Cu3AsS4 (P-43m), Fe substitutional on Cu, 1 of 12 replaced / OFR2 (remark: doubtful: it includes the strain energy of another functional's geometry) / substitution energy: -0.16 eV
Sc3ZrGe2C2 (P3m1), Ti substitutional on Sc (site 1 of 3), 1 of 12 replaced / DFT (PBEsol) / substitution energy: -0.41 eV
hexagonal gallium sesquisulfide, Sb substitutional on S (site 1 of 3), 1 of 18 replaced / PBEsol+D3 (remark: doubtful: it includes the strain energy of another functional's geometry) / substitution energy: 2.10 eV
MgAlB4 (P6/mmm), Sn substitutional on Mg, 1 of 4 replaced / DFT (PBEsol) (remark: doubtful) / substitution energy: 2.72 eV
BaAu2SnS4 (I222), O substituting for S, 1 in 16 / r2SCAN meta-GGA / substitution energy: -0.68 eV
wurtz-stannite Cu2FeSiS4, Ge substitutional on Si, 1 of 4 replaced / BEEF-vdW (remark: doubtful: it includes the strain energy of another functional's geometry) / substitution energy: 0.82 eV
ScBi2SbTe6 (Pm), As substitutional on Te (site 1 of 6), 1 of 24 replaced / MACE-MPA-0+D3(BJ) (machine-learned potential) / substitution energy: 0.72 eV
NaAuI4O12 (P1), Si substituting for I (site 2 of 4), 1 in 8 / HSE06 hybrid DFT / substitution energy: -4.92 eV